First-principles data

Compound; Symmetry; System; Functional; Remark; Room-temperature resistivity [μΩ·cm]
tetragonal Nb-Ru-Mo compound Nb4RuMo3; P4/mmm, #123; -; DFT-PBEsol; -; 10.5
tetragonal cobalt platinum silicide CoPtSi4; P4/mmm, #123; -; DFT-r2SCAN; -; 14.4
Nb2IrCu; P4/mmm; on the lattice of Nb2IrPd; DFT-r2SCAN; doubtful; 32.6
Rh3NiAl4; P4/mmm; -; DFT-r2SCAN; -; 8.1